Simulation summary

Within r2SCAN with spin–orbit coupling, PTO (PbTiO3) (C2/c) is found to have an energy separation of the spin-split valence bands of 0.00 meV, a valence-band spin-splitting coefficient α of 0.00 eV Å, a conduction-band spin splitting of 0.00 meV and a spin-splitting parameter α of the conduction band of 0.00 eV Å.

Within r2SCAN with spin–orbit coupling, C4H2BrIN2 (Pnma) is found to have an energy separation of the spin-split valence bands of 0.00 meV, a valence-band spin-splitting coefficient α of 0.00 eV Å, a conduction-band spin splitting of 0.00 meV and a spin-splitting parameter α of the conduction band of 0.00 eV Å.

Na3YBi2Se6 (C2/m) was studied in r2SCAN with spin–orbit coupling, where its energy separation of the spin-split valence bands equals 0.00 meV, its valence-band spin-splitting coefficient α equals 0.00 eV Å, its conduction-band spin splitting equals 0.00 meV and its spin-splitting parameter α of the conduction band equals 0.00 eV Å.

Within r2SCAN with spin–orbit coupling, Na5AuO4 (C2/m) is found to have an energy separation of the spin-split valence bands of 0.00 meV, a valence-band spin-splitting coefficient α of 0.00 eV Å, a conduction-band spin splitting of 0.00 meV and a spin-splitting parameter α of the conduction band of 0.00 eV Å.

Sb3O7F (Cmmm) was studied in r2SCAN with spin–orbit coupling, where its energy separation of the spin-split valence bands equals 0.00 meV, its valence-band spin-splitting coefficient α equals 0.00 eV Å, its conduction-band spin splitting equals 0.00 meV and its spin-splitting parameter α of the conduction band equals 0.00 eV Å.

ScSbO4 (I41md) was studied in r2SCAN with spin–orbit coupling, where its energy separation of the spin-split valence bands equals 0.00 meV, its conduction-band spin splitting equals 0.00 meV and its spin-splitting parameter α of the conduction band equals 0.08 eV Å.

FrTl4Cl5 (Immm) was studied in r2SCAN with spin–orbit coupling, where its energy separation of the spin-split valence bands equals 0.00 meV, its valence-band spin-splitting coefficient α equals 0.00 eV Å, its conduction-band spin splitting equals 0.00 meV and its spin-splitting parameter α of the conduction band equals 0.00 eV Å.

Within r2SCAN with spin–orbit coupling, NaTlSiO4 (Pnma) is found to have an energy separation of the spin-split valence bands of 0.00 meV, a valence-band spin-splitting coefficient α of 0.00 eV Å, a conduction-band spin splitting of 0.00 meV and a spin-splitting parameter α of the conduction band of 0.00 eV Å.

BiCuP2Se6 (P-31c) was studied in r2SCAN with spin–orbit coupling, where its energy separation of the spin-split valence bands equals 0.00 meV, its valence-band spin-splitting coefficient α equals 0.00 eV Å, its conduction-band spin splitting equals 0.00 meV and its spin-splitting parameter α of the conduction band equals 0.00 eV Å.

Cs2HgGeS4 (C2) was studied in r2SCAN with spin–orbit coupling, where its energy separation of the spin-split valence bands equals 24 meV and its conduction-band spin splitting equals 0.00 meV.

Within r2SCAN with spin–orbit coupling, RbTl2BSe3 (P2_1/m) is found to have an energy separation of the spin-split valence bands of 0.00 meV, a valence-band spin-splitting coefficient α of 0.00 eV Å, a conduction-band spin splitting of 0.00 meV and a spin-splitting parameter α of the conduction band of 0.00 eV Å.

CuScSnSe3 (P2_1/m) was studied in r2SCAN with spin–orbit coupling, where its energy separation of the spin-split valence bands equals 0.00 meV, its valence-band spin-splitting coefficient α equals 0.00 eV Å, its conduction-band spin splitting equals 0.00 meV and its spin-splitting parameter α of the conduction band equals 0.00 eV Å.

Within r2SCAN with spin–orbit coupling, CsMgCoH6 (P312) is found to have an energy separation of the spin-split valence bands of 97 meV, a conduction-band spin splitting of 3 meV and a spin-splitting parameter α of the conduction band of 0.10 eV Å.

Within r2SCAN with spin–orbit coupling, MgGeO3 (P21/m) is found to have an energy separation of the spin-split valence bands of 0.00 meV, a valence-band spin-splitting coefficient α of 0.00 eV Å, a conduction-band spin splitting of 0.00 meV and a spin-splitting parameter α of the conduction band of 0.00 eV Å.

Within r2SCAN with spin–orbit coupling, CuScHfS4 (Imma) is found to have an energy separation of the spin-split valence bands of 0.00 meV, a valence-band spin-splitting coefficient α of 0.00 eV Å, a conduction-band spin splitting of 0.00 meV and a spin-splitting parameter α of the conduction band of 0.00 eV Å.

Li2Zn(CO3)2 (R-3) was studied in r2SCAN with spin–orbit coupling, where its energy separation of the spin-split valence bands equals 0.00 meV, its valence-band spin-splitting coefficient α equals 0.00 eV Å, its conduction-band spin splitting equals 0.00 meV and its spin-splitting parameter α of the conduction band equals 0.00 eV Å.

BaLaCuTeS2 (Cmcm) was studied in r2SCAN with spin–orbit coupling, where its energy separation of the spin-split valence bands equals 0.00 meV, its valence-band spin-splitting coefficient α equals 0.00 eV Å, its conduction-band spin splitting equals 0.00 meV and its spin-splitting parameter α of the conduction band equals 0.00 eV Å.

FrK2Ag3As2 (R-3m) was studied in r2SCAN with spin–orbit coupling, where its energy separation of the spin-split valence bands equals 0.00 meV, its valence-band spin-splitting coefficient α equals 0.00 eV Å, its conduction-band spin splitting equals 0.00 meV and its spin-splitting parameter α of the conduction band equals 0.00 eV Å.

KLi2Br3 (Immm) was studied in r2SCAN with spin–orbit coupling, where its energy separation of the spin-split valence bands equals 0.00 meV, its valence-band spin-splitting coefficient α equals 0.00 eV Å, its conduction-band spin splitting equals 0.00 meV and its spin-splitting parameter α of the conduction band equals 0.00 eV Å.

Within r2SCAN with spin–orbit coupling, Cs3SbSe4 (Pnma) is found to have an energy separation of the spin-split valence bands of 0.00 meV, a valence-band spin-splitting coefficient α of 0.00 eV Å, a conduction-band spin splitting of 0.00 meV and a spin-splitting parameter α of the conduction band of 0.00 eV Å.

Fr4TlBr5 (I4) was studied in r2SCAN with spin–orbit coupling, where its energy separation of the spin-split valence bands equals 1 meV and its conduction-band spin splitting equals 1 meV.

Within r2SCAN with spin–orbit coupling, platinum disulfide (PtS2) (R-3m) is found to have an energy separation of the spin-split valence bands of 0.00 meV, a valence-band spin-splitting coefficient α of 0.00 eV Å, a conduction-band spin splitting of 0.00 meV and a spin-splitting parameter α of the conduction band of 0.00 eV Å.

chlorine monofluoride (ClF) (P2_1/c) was studied in r2SCAN with spin–orbit coupling, where its energy separation of the spin-split valence bands equals 0.00 meV, its valence-band spin-splitting coefficient α equals 0.00 eV Å, its conduction-band spin splitting equals 0.00 meV and its spin-splitting parameter α of the conduction band equals 0.00 eV Å.

Within r2SCAN with spin–orbit coupling, K2MgHfTe4 (P2/m) is found to have an energy separation of the spin-split valence bands of 0.00 meV, a valence-band spin-splitting coefficient α of 0.00 eV Å, a conduction-band spin splitting of 0.00 meV and a spin-splitting parameter α of the conduction band of 0.00 eV Å.

Within r2SCAN with spin–orbit coupling, AcAsO3 (P21/m) is found to have an energy separation of the spin-split valence bands of 0.00 meV, a valence-band spin-splitting coefficient α of 0.00 eV Å, a conduction-band spin splitting of 0.00 meV and a spin-splitting parameter α of the conduction band of 0.00 eV Å.

Within r2SCAN with spin–orbit coupling, CsTlPb2Br6 (R3) is found to have an energy separation of the spin-split valence bands of 30 meV, a valence-band spin-splitting coefficient α of 0.56 eV Å, a conduction-band spin splitting of 130 meV and a spin-splitting parameter α of the conduction band of 1.4 eV Å.

RbLaSe2 (P6_3/mmc) was studied in r2SCAN with spin–orbit coupling, where its energy separation of the spin-split valence bands equals 0.00 meV, its valence-band spin-splitting coefficient α equals 0.00 eV Å, its conduction-band spin splitting equals 0.00 meV and its spin-splitting parameter α of the conduction band equals 0.00 eV Å.

C7H5N3O2 (P-1) was studied in r2SCAN with spin–orbit coupling, where its energy separation of the spin-split valence bands equals 0.00 meV, its valence-band spin-splitting coefficient α equals 0.00 eV Å, its conduction-band spin splitting equals 0.00 meV and its spin-splitting parameter α of the conduction band equals 0.00 eV Å.

Within r2SCAN with spin–orbit coupling, InNbF6 (R-3m) is found to have an energy separation of the spin-split valence bands of 0.00 meV, a valence-band spin-splitting coefficient α of 0.00 eV Å, a conduction-band spin splitting of 0.00 meV and a spin-splitting parameter α of the conduction band of 0.00 eV Å.

Within r2SCAN with spin–orbit coupling, Sn2GeI6 (P-31m) is found to have an energy separation of the spin-split valence bands of 0.00 meV, a valence-band spin-splitting coefficient α of 0.00 eV Å, a conduction-band spin splitting of 0.00 meV and a spin-splitting parameter α of the conduction band of 0.00 eV Å.

Cs2CdTe2 (Ibam) was studied in r2SCAN with spin–orbit coupling, where its energy separation of the spin-split valence bands equals 0.00 meV, its valence-band spin-splitting coefficient α equals 0.00 eV Å, its conduction-band spin splitting equals 0.00 meV and its spin-splitting parameter α of the conduction band equals 0.00 eV Å.

SrCu2GeSe4 (Ama2) was studied in r2SCAN with spin–orbit coupling, where its energy separation of the spin-split valence bands equals 0.00 meV, its valence-band spin-splitting coefficient α equals 0.08 eV Å and its conduction-band spin splitting equals 0.00 meV.